Simulation summary

- missing Si atom near the SiO2/4H-SiC(1-100) interface, in 4H-SiC, d = 3.8 Å from interface 2, site CN = 4 (C): HISS (remark: one site in one model; the same calculation in HSE06 missed its lab check) spacing of the (q/q−1) and (q+1/q) charge transition levels, U_eff = ε(q/q−1) − ε(q+1/q), at q = -2 0.42 eV, spacing of the (q/q−1) and (q+1/q) charge transition levels, U_eff = ε(q/q−1) − ε(q+1/q), at q = -3 0.54 eV